Computed values

According to r2SCAN, Y3Sc2InN6 (Pmm2) has a formation energy from the elements of -1.70 eV atom⁻¹. According to PET-OMat-S (machine-learned potential), RbCaVI5Cl (#1) has a formation energy from the elements of -1.33 eV atom⁻¹.